DFT results

[r2SCAN+rVV10] RuCu3 [Pm-3m] (remark: doubtful): density of states within about 0.2 eV of the Fermi level = 0.804 states/eV per atom, mean Fermi velocity = 3.034 10⁵ m/s